Calculated properties

the Boltzmann equation for a metal (on r2SCAN's electron-phonon coupling, with PBEsol's spin-orbit correction) gives Ta5Ru3 (space group R-3m) (spin-orbit: if heavy) a phonon contribution to the electrical resistivity at 300 K of 26.34 μΩ·cm, a r2SCAN electron-phonon resistivity at 300 K in the lowest-resistivity direction, including any SOC correction of 24.17 μΩ·cm, a ratio of worst-direction to best-direction resistivity in r2SCAN, after any SOC correction of 1.33, a 300 K mean free path of conduction electrons of 10.2 nm, a τ_Drude (300 K, r2SCAN, SOC-corrected where applicable) of 13.1 fs and a r2SCAN square-wire resistivity ρ (w = 8 nm, T = 300 K, any SOC correction included) of 46.1 μΩ·cm.